adsorbate-free Ir (111) facet, Ir atom (bonded to 6 O) of intact adsorbed Ir(acac)3, adsorbate coverage of 0.63 per nm² / PBEsol ΔSCF on r2SCAN+rVV10 geometries (remark: not checked against measurements; less sure for a transition metal in a compound) / core-level Ir 4f7/2 binding-energy shift (relative to Ir bonded to 6 O in gaseous Ir(acac)3, after adding the adsorbate-free surface's work function): 0.11 eV